When Mg4 Se5 Zn1 (R-3m) is calculated with LDA, the hole mass (harmonic mean over directions) is 0.599 m_e. We ran r2SCAN on Na8Mo2N4SO3 (P1) (at 2.5 GPa) (remark: doubtful) and found that its hole mass (harmonic mean over directions) is 5.306 m_e. When weberite-type La3TaO7 is calculated with PBEsol, the hole mass (harmonic mean over directions) is 2.106 m_e. We ran rev-vdW-DF2 on 2H-WTe2 (P63/mmc) (remark: doubtful) and found that its hole mass (harmonic mean over directions) is 0.478 m_e.